Calculated properties

We ran transition-state theory on rev-vdW-DF2//r2SCAN+rVV10 on the reaction [C5H7O2]* + HfI4 → I* + [C5H7O2]HfI3 at a full inhibitor layer of acetylacetone (enol) (bound by Hacac + NH2* → C5H7O2* + NH3; 3.4 per nm²), less one molecule per cell, on a-Si₃N₄ with an areal density of 4.3 per nm² for NH₂ and 4.3 per nm² for NH (1.16 nm² cell, gas at 10 Pa) (remark: not checked against measurements; its edge-sharing tetrahedra may be unusually reactive; one patch of a glass that a learned potential made; the slab has a lower form; with estimated vibrations) and found that its base-10 logarithm of the per-site net rate in s⁻¹ at 150 °C, assuming no competing reactions is -12.1, its base-10 logarithm of the per-site net rate in s⁻¹ at 250 °C, assuming no competing reactions is -8.2 and its base-10 logarithm of the per-site net rate in s⁻¹ at 350 °C, assuming no competing reactions is -7.0.
When the reaction CH3CHCH* → CH3CCH* + H* on Ni-terminated δ-Ni2Si(100) (axes b < a < c) is calculated with rev-vdW-DF2 (remark: not checked against measurements), the reaction energy with each species adsorbed separately is 0.39 eV.
When the gas-phase dissociation Ti(vinyl)(OMe)3 → Ti(OMe)3 + C2H3 is calculated with B2GP-PLYP-D3(BJ)//ωB97X-D3(BJ) (remark: not checked against measurements), the bond cleavage energy at 0 K is 2.88 eV.
When the reaction AsH2C(CH3)3(g) → AsHC(CH3)3* + H* (dissociative adsorption) at neighbouring atoms of two dimers in one row (bare Si and bare Si) on clean (001) surface of silicon with 2×1 periodicity (2.36 nm² cell) is calculated with r2SCAN+rVV10 (remark: this method missed its lab check on barriers; the path was followed in a higher electronic state), the forward reaction barrier from the adsorbed state is 0.31 eV, the TS energy vs. separated reactants is -1.18 eV and the reverse reaction barrier is 1.30 eV.